Computed values

compound; space group; system; theory; volume [Å³ per atom]
TiWO5 (titanium tungsten oxide); Pm; under an applied pressure of 7.5 GPa; GGA-PBE; 11.6
ZrPtS4; P2/m; -; rev-vdW-DF2; 20.3